We ran DFT (PBEsol) on CaAl2TiO6 (No. 146) and found that its modulus of rigidity (Hill average) is 94.99 GPa, its polycrystalline Young's modulus (Hill) is 243.5 GPa, its second-order elastic constant C11 is 361.3 GPa, its second-order elastic constant C12 is 160.9 GPa and its second-order elastic constant C13 is 92.49 GPa.
We ran WC on MoPt2-type VNi2 and found that its formation energy per atom is -0.3 eV atom⁻¹.
When Ag3InCu2Sn2 (Amm2) is calculated with HSE06 hybrid DFT (remark: doubtful: it relaxed to a cell whose proportions differ from the given one's by over 8%), the formation energy per atom is 0.1 eV atom⁻¹.
When magnesium silicon nitride (No. 8) is calculated with TPSS (remark: doubtful: it includes the strain energy of another functional's geometry), the formation energy per atom is -1.1 eV atom⁻¹.